DFT results

Crystal  Symmetry  Case  Theory  Remark  Largest single-site spin moment (m_max) [μB]
thortveitite-type Mg2As2O7  C2/m, No. 12  neutral native oxygen interstitial, calculated in a cell of 33 atoms  r2SCAN  doubtful  1.130
Rh2CoNiTi2Al2  Cmmm, No. 65  -  r2SCAN+rVV10  doubtful  1.294